Within r2SCAN, Ga5Al3Sb8 [R3m] is found to have an a-axis length of 4.351 Å, a lattice constant c of 85.13 Å, a density of 5.010 g cm⁻³ and an average nearest-neighbor distance of 2.660 Å.
CaO3 [Aea2] was studied in r2SCAN, where its a-axis length equals 5.656 Å, its cell parameter along the b axis equals 6.080 Å, its lattice constant c equals 5.607 Å, its density equals 3.034 g cm⁻³, its average nearest-neighbor distance equals 1.676 Å and its average nearest-neighbor distance for oxygen atoms equals 1.447 Å.